Calculated properties

At the EAM (force field) level, the Ni (111) surface (film thickness 6.1 Å) shows a γ_surf of 1.79 J/m². Experiment gives Ni (Fm-3m) a mean surface energy of 2.28 J/m² (crystal-vapor).

At the r2SCAN level, the Al₆P₂As₃Sb (010) surface (Cm) (film thickness 6.1 Å) shows an EA of 4.34 eV.

At the PBE level, the (010) facet of iron nickel boride (FeNiB₂) (Amm2) (film thickness 5.8 Å) shows an electronic DOS in a window of about ±0.2 eV centered on the Fermi energy of 0.632 states/eV per atom, a spin polarization near the Fermi level of -20.59 % and a maximum local spin moment of 2.014 μB.

According to PBEsol, the A-La₂O₃ (11-20) surface (film thickness 9.8 Å) has an ionization energy of 3.91 eV.

According to PET-OMat-S (machine-learned potential), neutral interstitial Ga in gallium aluminum nitride (GaAlN₂) (P3m1) (36-atom supercell, elemental reference states) has a formation enthalpy of 8.04 eV.

According to PBE, the M'-YTaO₄ (010) surface (P2/c) (film thickness 11.1 Å) has an EA of 3.35 eV.

According to LDA, Zn2SiGeP4 (I-4) has a bulk elastic modulus of 93 GPa.

According to rev-vdW-DF2, pyrite-type PtSb₂ (Pa-3) has an electronic DOS in a window of about ±0.4 eV centered on the Fermi energy of 0.164 states/eV per atom.

At the PBEsol level, S incorporated on the C sublattice in HfZrCN (R3m) (1-in-7 replacement) shows an electronic DOS in a window of about ±0.4 eV centered on the Fermi energy of 0.248 states/eV per atom.

At the MACE-MPA-0 (machine-learned potential) level, Si incorporated on the Al sublattice (site 2 of 3) in gallium aluminum selenide (Ga₅Al₃Se₈) (P3m1) (1-in-12 replacement) (remark: doubtful: it includes the strain energy of another functional's geometry) shows a substitution energy E_sub of 1.33 eV.

According to PBE+D3(BJ), W3MoO8 (Imm2) has a CBM effective mass of 0.65 m_e.

At the vdW-DF-cx level, a neutral missing N atom (site 4 of 6) in scandium indium aluminum nitride (Sc₃In₂AlN₆) (P3m1) (simulation box of 36 atoms) (remark: doubtful: the moment doesn't fit the electron count, so bands are partly filled on this k-mesh) shows a total magnetic moment per cell of 0.871 μB and a maximum local spin moment of 0.171 μB.

According to PBE+D3, copper oxide (CuO) (P4₂/mmc) has a calculated band-gap energy of 0.00 eV.

At the PBE level, Ta₄As₃P (C2) shows a polycrystalline shear wave velocity of 2.977 km/s and a θD from elastic constants of 381.9 K.

According to r2SCAN, a neutral C interstitial in hexagonal FeGe (P6/mmm) (simulation box of 36 atoms) has an electronic DOS in a window of about ±0.4 eV centered on the Fermi energy of 0.561 states/eV per atom, a spin polarization near the Fermi level of -12.40 %, a total magnetic moment per cell of 34.8 μB and a maximum local spin moment of 2.390 μB.

According to PBE+rVV10L, a Pb substitutional (site 2 of 2) in dhcp Al (P6₃/mmc) (1-in-36 replacement) has an electronic DOS in a window of about ±0.4 eV centered on the Fermi energy of 0.409 states/eV per atom.